At the r²SCAN+rVV10 level, Pca2₁ Hf0.5Zr0.5O2 with 3.12% Ca on cation sites, compensated by vacancies on 1.56% of O sites ((111) film at -1% biaxial strain, one quasi-random Zr16Hf15CaO63 cell, single domain, axis 1 the long one and 3 along the polarization as counted from fluorite) (remark: not checked against measurements) shows a piezoelectric strain coefficient d33,f of a clamped thin film, normal to the film plane of -2.87 pm/V.

At the DFT-LDA level, Pca2₁ ZrO2 with 6.25% Y on cation sites, compensated by vacancies on 1.56% of O sites ((001) film at -1% biaxial strain, one quasi-random Zr30Y2O63 cell, single domain, axis 1 the long one and 3 along the polarization as counted from fluorite) (remark: not checked against measurements) shows a piezoelectric strain coefficient d33,f of a clamped thin film, normal to the film plane of -3.56 pm/V.

According to r²SCAN+rVV10, w-Al0.75Sc0.25N with 6.25% Si and 2.08% compensating vacancies on the cation sublattice ((0001) film at +1% biaxial strain, one quasi-random Al32Sc12Si3N48 cell, single domain) (remark: this method missed its lab check) has a piezoelectric strain coefficient d33,f of a clamped thin film, normal to the film plane of 11.56 pm/V.

According to DFT (PBEsol), Sr-substituted wurtzite ZnO (25% cation-site substitution) (stress-free, one quasi-random Zn36Sr12O48 cell, single domain) (remark: the same calculation in r2SCAN+rVV10 missed its lab check) has a film piezoelectric modulus d33,f under substrate clamping, along c of 10.17 pm/V.

According to r²SCAN+rVV10, Sc-substituted wurtzite GaN (16.7% cation-site substitution) ((0001) film at -3% biaxial strain, one quasi-random Ga40Sc8N48 cell, single domain) (remark: this method missed its lab check) has a piezoelectric strain coefficient d33,f of a clamped thin film, normal to the film plane of 1.49 pm/V.

At the r²SCAN+rVV10 level, polar orthorhombic (Pca21) ZrO2 with Ba on 3.12% of the cation sites and compensating vacancies on 1.56% of the O sites ((111) film at -1% biaxial strain, one quasi-random Zr31BaO63 cell, single domain, axis 1 the long one and 3 along the polarization as counted from fluorite) (remark: not checked against measurements) shows a piezoelectric strain coefficient d33,f of a clamped thin film, normal to the film plane of -3.54 pm/V.

At the DFT (PBEsol) level, Pca2₁ Hf0.5Zr0.5O2 with 6.25% Ca on cation sites, compensated by vacancies on 3.12% of O sites ((111) film at 0% biaxial strain, one quasi-random Hf15Zr15Ca2O62 cell, single domain, axis 1 the long one and 3 along the polarization as counted from fluorite) (remark: not checked against measurements) shows a piezoelectric strain coefficient d33,f of a clamped thin film, normal to the film plane of -1.62 pm/V.

According to DFT-LDA, Pca2₁ Hf0.5Zr0.5O2 with 6.25% Sn on the cation sites ((001) film at 0% biaxial strain, one quasi-random Hf15Zr15Sn2O64 cell, single domain, axis 1 the long one and 3 along the polarization as counted from fluorite) (remark: not checked against measurements) has a piezoelectric strain coefficient d33,f of a clamped thin film, normal to the film plane of -4.63 pm/V.

At the DFT (PBEsol) level, Pca2₁ HfO2 with 12.5% Sc on cation sites, compensated by vacancies on 3.12% of O sites ((001) film at +2% biaxial strain, one quasi-random Hf28Sc4O62 cell, single domain, axis 1 the long one and 3 along the polarization as counted from fluorite) (remark: not checked against measurements) shows a piezoelectric strain coefficient d33,f of a clamped thin film, normal to the film plane of -4.01 pm/V.

At the DFT-LDA level, B-substituted wurtzite AlN (4.17% cation-site substitution) ((0001) film at 0% biaxial strain, one quasi-random Al46B2N48 cell, single domain) (remark: the same calculation in r2SCAN+rVV10 missed its lab check) shows a piezoelectric strain coefficient d33,f of a clamped thin film, normal to the film plane of 4.27 pm/V.

At the DFT (PBEsol) level, B-substituted wurtzite GaN (4.17% cation-site substitution) ((0001) film at -2% biaxial strain, one quasi-random Ga46B2N48 cell, single domain) (remark: the same calculation in r2SCAN+rVV10 missed its lab check) shows a piezoelectric strain coefficient d33,f of a clamped thin film, normal to the film plane of 1.13 pm/V.

At the DFT (PBEsol) level, Pca2₁ Hf0.5Zr0.5O2 with 6.25% Ce on the cation sites ((111) film at +1% biaxial strain, one quasi-random Hf15Zr15Ce2O64 cell, single domain, axis 1 the long one and 3 along the polarization as counted from fluorite) (remark: not checked against measurements) shows a piezoelectric strain coefficient d33,f of a clamped thin film, normal to the film plane of -2.01 pm/V.

At the DFT (PBEsol) level, Pca2₁ HfO2 with 6.25% Ca on cation sites, compensated by vacancies on 3.12% of O sites ((001) film at +2% biaxial strain, one quasi-random Hf30Ca2O62 cell, single domain, axis 1 the long one and 3 along the polarization as counted from fluorite) (remark: not checked against measurements) shows a piezoelectric strain coefficient d33,f of a clamped thin film, normal to the film plane of -5.24 pm/V.

According to hybrid DFT (HSE06), La,Ti-codoped polar orthorhombic (Pca2_1) HfO2 with La on 12.5% and Ti on 6.25% of the cation sites and compensating vacancies on 3.12% of the O sites (stress-free, one quasi-random Hf26La4Ti2O62 cell, single domain, axis 1 the long one and 3 along the polarization as counted from fluorite) (remark: not checked against measurements; the polar phase is strongly distorted; functionals disagree widely) has a film piezoelectric modulus d33,f under substrate clamping, along c of -3.45 pm/V.

According to r²SCAN+rVV10, In-substituted wurtzite AlN (8.33% cation-site substitution) ((0001) film at +2% biaxial strain, one quasi-random Al44In4N48 cell, single domain) (remark: this method missed its lab check) has a piezoelectric strain coefficient d33,f of a clamped thin film, normal to the film plane of 5.76 pm/V.

At the r²SCAN+rVV10 level, polar orthorhombic (Pca21) ZrO2 with La on 12.5% of the cation sites and compensating vacancies on 3.12% of the O sites ((001) film at 0% biaxial strain, one quasi-random Zr28La4O62 cell, single domain, axis 1 the long one and 3 along the polarization as counted from fluorite) (remark: not checked against measurements; the polar phase is strongly distorted) shows a piezoelectric strain coefficient d33,f of a clamped thin film, normal to the film plane of -1.03 pm/V.

At the DFT (PBEsol) level, Pca2₁ Hf0.5Zr0.5O2 with 6.25% Er on cation sites, compensated by vacancies on 1.56% of O sites ((001) film at 0% biaxial strain, one quasi-random Hf15Zr15Er2O63 cell, single domain, axis 1 the long one and 3 along the polarization as counted from fluorite) (remark: not checked against measurements) shows a piezoelectric strain coefficient d33,f of a clamped thin film, normal to the film plane of -3.58 pm/V.

According to r²SCAN+rVV10, the polar o-phase of Hf0.5Zr0.5O2 (Pca2₁) ((011) film at 0% biaxial strain, one quasi-random Hf16Zr16O64 cell, single domain, axis 1 the long one and 3 along the polarization as counted from fluorite) (remark: not checked against measurements) has a piezoelectric strain coefficient d33,f of a clamped thin film, normal to the film plane of -1.90 pm/V.

At the r²SCAN+rVV10 level, Pca2₁ HfO2 with 6.25% Y on cation sites, compensated by vacancies on 1.56% of O sites ((111) film at +1% biaxial strain, one quasi-random Hf30Y2O63 cell, single domain, axis 1 the long one and 3 along the polarization as counted from fluorite) (remark: not checked against measurements) shows a piezoelectric strain coefficient d33,f of a clamped thin film, normal to the film plane of -1.13 pm/V.

At the DFT (PBEsol) level, magnesium- and zirconium-codoped wurtzite AlN, with 8.33% and 8.33% of cation sites occupied, respectively ((0001) film at +1% biaxial strain, one quasi-random Al40Mg4Zr4N48 cell, single domain) (remark: the same calculation in r2SCAN+rVV10 missed its lab check) shows a piezoelectric strain coefficient d33,f of a clamped thin film, normal to the film plane of 9.16 pm/V.

According to DFT-LDA, Pca2₁ HfO2 with 6.25% Gd on cation sites, compensated by vacancies on 1.56% of O sites ((001) film at -3% biaxial strain, one quasi-random Hf30Gd2O63 cell, single domain, axis 1 the long one and 3 along the polarization as counted from fluorite) (remark: not checked against measurements; functionals disagree widely) has a piezoelectric strain coefficient d33,f of a clamped thin film, normal to the film plane of -1.95 pm/V.

At the DFT (PBEsol) level, magnesium- and silicon-codoped wurtzite AlN, with 16.7% and 16.7% of cation sites occupied, respectively ((0001) film at -2% biaxial strain, one quasi-random Al32Mg8Si8N48 cell, single domain) (remark: the same calculation in r2SCAN+rVV10 missed its lab check) shows a piezoelectric strain coefficient d33,f of a clamped thin film, normal to the film plane of 3.07 pm/V.

At the DFT (r2SCAN) level, wurtzite AlN with Ca on 8.33% of the cation sites and Hf on 8.33% of the cation sites ((0001) film at +1% biaxial strain, one quasi-random Al40Ca4Hf4N48 cell, single domain) (remark: the same calculation in r2SCAN+rVV10 missed its lab check) shows a piezoelectric strain coefficient d33,f of a clamped thin film, normal to the film plane of 7.17 pm/V.

At the DFT-LDA level, Pca2₁ HfO2 with Y on 6.25% and Nb on 6.25% of the cation sites ((001) film at +2% biaxial strain, one quasi-random Hf28Y2Nb2O64 cell, single domain, axis 1 the long one and 3 along the polarization as counted from fluorite) (remark: not checked against measurements) shows a piezoelectric strain coefficient d33,f of a clamped thin film, normal to the film plane of -6.01 pm/V.